Calculations on the reaction O-H* + CoCp2 → O-Co(C5H5)* + CpH (CoCp2 = bis(cyclopentadienyl)cobalt) at a full inhibitor layer of (dimethylamino)trimethylsilane (bound by SiMe3(NMe2) + H* → SiC3H9* + C2H7N; 2.8 per nm²) on amorphous SiO2 with 4.1 OH per nm² (1.45 nm² cell, gas at 10 Pa) with transition-state theory on HSE06-D3(BJ)//r2SCAN+rVV10 (remark: not checked against measurements; a higher saddle may lie on the way; from a constrained structure, not a true saddle; one patch of a glass that a learned potential made; the slab has a lower form; with estimated vibrations) yield an Arrhenius E_a of the reaction from the adsorbed state at 250 °C of 3.27 eV, a log k (base 10, k in s⁻¹) for the surface reaction from the adsorbed state at 250 °C of -20.3 and a log10 of the reaction probability per surface collision at 250 °C of -32.4.